DFT results

| Formula | Symmetry | System | Functional | Result |
|---|---|---|---|---|
| monoclinic ordered Cs0.25K0.75HgSb | P2/m, no. 10 | - | DFT (PBE) | heat of formation -0.37 eV atom⁻¹ |
| monoclinic ordered Sn0.5Ge0.5Se0.25Te0.75(010) surface | Cm, no. 8 | 4.3 Å film | HSE06@PBE | calculated band gap Eg 1.22 eV |
| TiAl | P-6m2 | Pb substituting for Al, 1 in 18 | DFT (PBE) | N(E) within ~0.4 eV of EF 1.087 states/eV per atom |
| VPtNi | Imm2 | (010) surface, 5.5 Å film | DFT (PBEsol) | N(E) within ~0.2 eV of EF 1.700 states/eV per atom |